With DFT-r2SCAN, we obtain for S substituting for Se (next to 1 Pd and 3 Rh) in Rh5PdSe8 in F222 (1 in 16) a D(E) averaged from about 0.4 eV below to about 0.4 eV above E$_F$ of 0.502 states/eV per atom.
With DFT-HSE06, we obtain for a neutral vacant aluminum site (next to 8 Pt) in RuRhPt$_2$Al$_4$ in P4mm, tetragonal (32 atoms/cell) a D(E) averaged from about 0.4 eV below to about 0.4 eV above E$_F$ of 0.213 states/eV per atom.
With r2SCAN+rVV10, we obtain for a substitutional lead impurity at the iridium site in A15 V$_3$Ir (with 25% lead) a D(E) averaged from about 0.4 eV below to about 0.4 eV above E$_F$ of 0.937 states/eV per atom.
Calculations on rock-salt LuS in Fm-3m with WC yield a D(E) averaged from about 0.4 eV below to about 0.4 eV above E$_F$ of 0.388 states/eV per atom.
With DFT-HSE06, we obtain for a neutral vacant vanadium site (site 2 of 2) in monoclinic V$_6$C$_5$ in C2/m, monoclinic (33 atoms/cell) a D(E) averaged from about 0.4 eV below to about 0.4 eV above E$_F$ of 0.316 states/eV per atom.
With DFT-HSE06, we obtain for a substitutional lithium impurity at the magnesium site in MgHfZn$_2$ in Fm-3m, cubic (1 out of 8) a D(E) averaged from about 0.4 eV below to about 0.4 eV above E$_F$ of 0.256 states/eV per atom.
Calculations on a neutral vacant nitrogen site in Sr$_2$IrN$_2$ in I4/mmm, tetragonal (25 atoms/cell) with r2SCAN+SOC yield a D(E) averaged from about 0.4 eV below to about 0.4 eV above E$_F$ of 0.638 states/eV per atom.
Calculations on a neutral Ca interstitial in Ca6AgGa5 in Cmmm (36-atom cell) with DFT-r2SCAN yield a D(E) averaged from about 0.4 eV below to about 0.4 eV above E$_F$ of 0.468 states/eV per atom.
With DFT-r2SCAN, we obtain for a neutral vacant aluminum site (8-fold site) in Sc$_4$MoAl$_3$ in I4/mmm, tetragonal (32 atoms/cell) a D(E) averaged from about 0.4 eV below to about 0.4 eV above E$_F$ of 0.609 states/eV per atom.
Calculations on a neutral zinc-on-platinum antisite defect in Pt$_2$CuZn in P4/mmm, tetragonal (32 atoms/cell) with DFT-HSE06 yield a D(E) averaged from about 0.4 eV below to about 0.4 eV above E$_F$ of 0.246 states/eV per atom.
Calculations on a neutral native yttrium interstitial in MgY$_2$Cu$_2$ in P4/mbm, tetragonal (30 atoms/cell) with DFT-r2SCAN yield a D(E) averaged from about 0.4 eV below to about 0.4 eV above E$_F$ of 0.685 states/eV per atom.
Calculations on a neutral vacant magnesium site (site 5 of 7) in Mg$_{14}$GaSn in Amm2, orthorhombic (32 atoms/cell) with DFT (LDA) yield a D(E) averaged from about 0.4 eV below to about 0.4 eV above E$_F$ of 0.345 states/eV per atom.
With HISS, we obtain for a neutral vacant titanium site (15-fold site) in Ti$_3$AlO in Cmcm, orthorhombic (30 atoms/cell) a D(E) averaged from about 0.4 eV below to about 0.4 eV above E$_F$ of 0.401 states/eV per atom.
With DFT-r2SCAN, we obtain for LaZnSi in I-4m2, tetragonal a D(E) averaged from about 0.4 eV below to about 0.4 eV above E$_F$ of 0.510 states/eV per atom.
With HSE06+D3(BJ), we obtain for a neutral S-on-Sn antisite in VSnS4 in P2/c (24-atom cell) a D(E) averaged from about 0.4 eV below to about 0.4 eV above E$_F$ of 0.021 states/eV per atom, a spin polarization ratio near the Fermi energy of 71.80 %, a net μ$_{spin}$ per cell of 4 μB and a largest atomic spin magnetic moment of 1.617 μB.
With vdW-DF3-opt2, we obtain for Ba$_2$Au$_2$SnAs in P-6m2, hexagonal (remark: doubtful) a D(E) averaged from about 0.4 eV below to about 0.4 eV above E$_F$ of 0.467 states/eV per atom.